ωB97M-V//r2SCAN+rVV10 predicts that gaseous InH3 (remark: only r2SCAN+rVV10 has a lab check's verdict) has a dimerisation energy per dimer, negative if bound of -1.03 eV.
ωB97M-V//r2SCAN+rVV10 gives gaseous GaH3 (remark: only r2SCAN+rVV10 has a lab check's verdict) a dimerisation energy per dimer, negative if bound of -1.11 eV.